When CaAg₉Sn₂ [R-3m] is calculated with r2SCAN, the average Bader charge of Ca is 1.47 e, the average Bader charge of Ag is -0.19 e and the average Bader charge of Sn is 0.13 e.